{"compound": "surface reaction NiCl(ads) + H(ads) → Ni(ads) + HCl(ads) on NiAl(110), Al/Ni-terminated", "method": "r2SCAN+rVV10//rev-vdW-DF2", "remark": "this method puts whole depositions too far uphill", "reaction energy at infinite separation of the adsorbed species [eV]": 1.80}
{"compound": "TiN", "space_group": "Fm-3m", "system": "randomly placed H atoms on N sites, 5.8 per 100 lattice sites, or 12% of the N sites, atoms at rest, averaged over directions", "method": "PBEsol + Kubo-Greenwood", "remark": "not checked against measurements", "residual electrical resistivity [μΩ-cm]": 68.4, "residual resistivity per unit defect concentration [μΩ cm per % of sites]": 12}
{"compound": "pseudomorphic Co on bare cubic TaN(100)", "method": "RPBE", "remark": "the same calculation in r2SCAN+rVV10 missed its lab check on wetting; includes a change of the substrate itself; a soft, vacancy-free slab, unlike the real crystal; the slab's layers can slide, which moves energies by 0.2 eV", "differential formation energy per atom of monolayer 3 (reference: unstrained bulk metal) [eV]": 0.05}
{"compound": "the reaction N2H4* → 2 NH2* on Ru(0001) precovered with 1.3 PhEt per nm²", "system": "1.59 nm² cell, PhEt: ethylbenzene", "method": "harmonic transition-state theory on RPBE//rev-vdW-DF2", "log10 of the forward rate constant in s⁻¹ at 200 °C": 10.4, "log10 of the forward rate constant in s⁻¹ at 300 °C": 10.9, "log10 of the forward rate constant in s⁻¹ at 400 °C": 11.3, "log10 of the reverse rate constant in s⁻¹ at 300 °C, per site at unit coverages": -4.5}
{"compound": "otherwise clean Ge(001)-2×1 with one Sb atom as the first atom's dimer partner", "system": "reaction H* + H* → H2(g) (recombinative desorption) at neighbouring atoms of two dimers in one row (Ge-H and Ge-H), slab model with a 2.56 nm² lateral cell", "method": "r2SCAN+rVV10", "remark": "not checked against measurements", "ΔE_rxn (separated products) [eV]": 1.31, "energy of reaction to the adsorbed products (desorption not included) [eV]": 1.25, "desorption energy E_des (gaseous product) [eV]": 0.06}
{"compound": "Zn/Hf co-substituted wurtzite GaN with cation-site fractions of 8.33% Zn and 8.33% Hf", "system": "0 GPa, Ga40Zn4Hf4N48 quasirandom supercell, single configuration", "method": "DFT-LDA", "remark": "not checked against measurements", "unit-cell edge length a [angstrom]": 3.193, "c-axis length [angstrom]": 5.155}
{"compound": "ruthenium aluminide", "space_group": "Pm-3m", "system": "unsupported 1.05-nm-thick nanosheet with (110) faces, made, thickness: 5 atomic layers, top-side adsorbate: ordered Cl at 7.9 atoms/nm², temperature: 300 K, transport direction: [001], partitioning: atomic-sphere projection", "method": "DFT (r2SCAN)", "remark": "magnetic here, unlike the bulk, perhaps spuriously; functionals differ widely on its moments; the adsorbed atoms are so close that they probably repel and overlap", "G_ads/G_total (ballistic, adsorbed Cl) [%]": 1.0, "ballistic conductance projected onto layer 1 from the top (Al + Ru), normalized to the total [%]": 16.9, "ballistic conductance projected onto layer 2 from the top (Al + Ru), normalized to the total [%]": 17.8, "ballistic conductance projected onto layer 3 from the top (Al + Ru), normalized to the total [%]": 20.2, "ballistic conductance projected onto layer 4 from the top (Al + Ru), normalized to the total [%]": 20.9, "ballistic conductance projected onto layer 5 from the top (Al + Ru), normalized to the total [%]": 23.1}
{"compound": "epsilon-nickel nitride", "system": "geometry optimized at the r²SCAN level", "method": "PBEsol + Boltzmann transport with a constant relaxation time", "remark": "the same calculation in r2SCAN missed its lab check on Hall coefficients for a constant mean free path; so anisotropic that a polycrystal's value can lie far from the mean", "ordinary Hall coefficient for B ∥ a and ω_cτ ≪ 1 at 295 K (R_H < 0 for electrons) [×10⁻¹⁰ m³/C]": 0.359, "ordinary weak-field Hall coefficient at 295 K with the field along the c axis (negative for electron-like carriers) [×10⁻¹⁰ m³/C]": 5.20, "directionally averaged low-field Hall coefficient R_0 at T = 295 K [×10⁻¹⁰ m³/C]": 1.97}
{"compound": "the gas-phase dissociation MoF2Cl2 → MoFCl2 + F", "method": "PBE0-D3(BJ)//ωB97X-D3(BJ)", "remark": "not checked against measurements", "bond dissociation energy D_0 [eV]": 4.53}
{"compound": "amorphous indium gallium zinc oxide with an atomic ratio of In:Ga:Zn = 1:2:1", "system": "O atom (bonded to 2 Ga and 1 Zn; 3.00 Å from the defect) at an O vacancy (charge +2; the missing O was bonded to 1 In, 1 Ga and 1 Zn; nearest metals Zn at 2.1 Å, Ga at 2.7 Å, In at 2.9 Å, Zn at 3.4 Å and Ga at 3.5 Å)", "method": "DFT (r2SCAN)", "remark": "not checked against measurements; a learned potential made the glass; includes a lasting rearrangement of the glass; without the cell's charged background, about 0.2 eV higher per unit of positive charge; with the core hole its sign may differ", "initial-state O 1s core-level shift (CLS) from the mean O binding energy in the defect-free film [eV]": 0.18, "defect-induced initial-state shift in the O 1s binding energy of the same atom [eV]": 0.10}
{"compound": "Ru(0001) surface covered by disordered RuO2 with 3.8 OH/nm² (Ru native-oxide model)", "system": "full inhibitor layer of (dimethylamino)trimethylsilane (bound by SiMe3(NMe2) + H* → SiC3H9* + C2H7N), 1.57 nm² supercell, coverage of 2.5 molecules/nm²", "method": "r2SCAN+rVV10", "remark": "one patch of a glass that a learned potential made", "work function (WF) [eV]": 4.93}
{"compound": "W4 cluster on Ag(111)", "system": "most favorable adsorption geometry found, cluster unreacted with the surface", "method": "r2SCAN+rVV10", "remark": "this method missed its lab check; rests on an intact structure that is metastable against reacting with the surface", "ΔE for detaching one adatom to infinite separation on the surface [eV]": 3.36}
{"compound": "silicon", "system": "yttrium at an interstitial site, charge +2, spin 1/2, about C3v symmetry, nucleus: Si with 4 Si at 2.33 to 2.54 Å and 1 Y at 2.87 Å, 2.87 Å from the atom with the most spin, mean of 3 alike", "method": "hybrid DFT (HSE06)", "Voronoi atomic spin population ρ [electrons]": 0.078, "PAW-sphere s spin population of the atom [electrons]": 0.001, "local p-channel spin population (PAW-sphere projection) [electrons]": 0.025, "atomic d spin population ρ_d (PAW sphere) [electrons]": 0.001}
{"compound": "organosilicate glass (SiCOH) with one methyl group to three Si (modelled as Si30C10O55H30)", "system": "one triplet O2 molecule", "method": "r2SCAN+rVV10", "remark": "not checked against measurements; the glass is a bond-switching model; the search can miss sites where the gas takes an electron or reacts", "dissolution energy at the most favourable site (referenced to the free gas, negative for binding, 5-cell median) [eV]": -0.25, "energy of solution from the free gas into the most stable site, zero-point energy included (negative if bound, median of 5 simulation cells) [eV]": -0.24}
{"compound": "amorphous InGaZnO4 of low density (5.53 g/cm³)", "system": "O atom (neighbours Zn at 2.00 Å (which has 4 O), Zn at 2.04 Å (4 O), In at 2.14 Å (5 O), In at 2.20 Å (4 O); 3.53 Å from the defect) at an O vacancy holding one H (charge 0; as H on metal; the missing O was bonded to 3 In and 1 Zn; nearest metals In at 1.8 Å, Zn at 2.2 Å, In at 2.5 Å, In at 2.7 Å and In at 2.8 Å)", "method": "DFT (r2SCAN)", "remark": "a learned potential made the glass; it may ionize in a larger cell; this form is never the stable one in HSE06", "integrated s spin density within the atom's PAW sphere [electrons]": 0.010, "l = 1 projected spin population in the atom's PAW augmentation sphere [electrons]": 0.072}
{"compound": "gaseous TaHCl3", "system": "name: trichlorohydridotantalum", "method": "ωB97X-D3(BJ)", "lowest spin population on an individual chlorine atom from Hirshfeld analysis": 0.04, "maximum Hirshfeld net spin (α − β) at any one chlorine centre": 0.08}